Computed values

| Crystal | System | Theory | Vacuum work function [eV] |
|---|---|---|---|
| IrRh3 | (111) film, about 11 Å thick, with Pt for the outermost Ir | vdW-DF3-opt2 | 5.57 |